r²SCAN run on KSc6Hf2N9 (P-3m1, no. 164), point defect He_i (remark: in a cell of 54 atoms) finished: binding energy for single-He insertion = -1.23 eV, volume change on inserting one He atom = 3.7 Å^3
derived from HSE06, and from a hydrogen-like model (on r2SCAN's band mass), and from the study of a defect (r2SCAN, against HSE06's band edges) run on GeSi11As (Cm), P on Si's site finished: formation energy of the ionized donor at the CBM = -0.33 eV
r²SCAN run on LiAlSnF8 (P-1, no. 2) finished: modulus of rigidity = 16 GPa, Young's modulus E = 36 GPa
r2SCAN+rVV10 run on KIrTe2 (R-3m, no. 166) finished: formation enthalpy = -0.62 eV atom⁻¹
r²SCAN run on GdAl31O48 (P1, no. 1) (remark: the magnetic order is undecided) finished: maximum magnetic moment on an individual atom = 6.77 Bohr magnetons, saturation magnetisation μ_0M_s = 0.12 T, E(lowest non-FM order) − E(FM) = 0.0 meV per magnetic atom
r²SCAN run on GdTiTaO6 (gadolinium titanium tantalate) (P2_1/c, no. 14) finished: net magnetization = 0.00 Bohr magnetons per atom
r²SCAN run on Li2AgMg2In3S8 (P-4, no. 81) finished: modulus of rigidity = 18 GPa, Young's modulus E = 48 GPa
r²SCAN run on MnMoO4 (manganese molybdate) (Cmcm, no. 63) finished: maximum magnetic moment on an individual atom = 4.07 Bohr magnetons, saturation magnetisation μ_0M_s = 0.00 T, E(lowest non-FM order) − E(FM) = -21 meV per magnetic atom
r2SCAN+rVV10 run on Cs2(N3)I (P4/mbm), (100) surface finished: surface energy σ = 0.24 J m-2
GGA-PBEsol run on Tl2HfO3 (Cmcm, no. 63) finished: density = 9.66 g/cm3, signed distance to the hull of all other phases (positive above) = 145 meV per atom
r²SCAN run on Na2Cd15Si8O32 (P-1) finished: average volume per atom = 13.2 Å³/atom
r²SCAN run on KTlLa2Th2Ti2O12 (Pmma, no. 51) finished: formation enthalpy = -3.40 eV atom⁻¹